1. Si3≡Si• dangling bond near the SiO2/Si(001) interface, model 3, 0.8 Å into the Si from interface 2, total charge +1, reaction: Si-H + H on an anion → bare Si + H2: r2SCAN + harmonic transition-state theory (remark: one path at one site in one model; the H2 is bound to the site; the reactants have a lower arrangement; only H's modes are counted; no tunnelling; the same calculation in HSE06 missed its lab check) H/D KIE for the forward step at 125 °C 2.9, H/D KIE for the forward step at 400 °C 2.0
2. V_O near the a-SiO2/a-InGaZnO4 interface, 2.2 Å into the amorphous InGaZnO4 from interface 1, total charge +1, reaction: H in the O vacancy → the vacancy + H on a nearby anion: r2SCAN + harmonic transition-state theory (remark: one path at one site in one model; may include a change elsewhere in the stack; only H's modes are counted; no tunnelling; not checked against measurements) H/D KIE for the forward step at 125 °C 1.9, H/D KIE for the forward step at 400 °C 1.6
3. Si dangling bond backed by three C near the nitrided SiO2/4H-SiC interface on the polar faces, 0.7 Å into the 4H-SiC from interface 1, the Si face, (0001), of 4H-SiC against nitrided SiO2, total charge 0, reaction: Si-H + H′2 → Si-H′ + HH′: r2SCAN + harmonic transition-state theory (remark: one path at one site in one model; only H's modes are counted; no tunnelling; the same calculation in HSE06 missed its lab check) H/D KIE for the forward step at 125 °C 2.3, H/D KIE for the forward step at 400 °C 2.1, reverse H/D kinetic isotope effect at 125 °C 2.2, reverse H/D kinetic isotope effect at 400 °C 2.1
4. near-interface O vacancy in HfO2/SiO2/strained Si0.75Ge0.25(001) (in-plane lattice constant of Si), 0.3 Å into the Si0.75Ge0.25 from interface 1, the upper (001) face of Si0.75Ge0.25 against SiO2, total charge 0, reaction: Si-Si + HF → Si-F + H-Si: r2SCAN + harmonic transition-state theory (remark: one path at one site in one model; only H's modes are counted; no tunnelling; not checked against measurements) H/D KIE for the forward step at 125 °C 3.8, H/D KIE for the forward step at 400 °C 2.3, reverse H/D kinetic isotope effect at 125 °C 2.0, reverse H/D kinetic isotope effect at 400 °C 1.6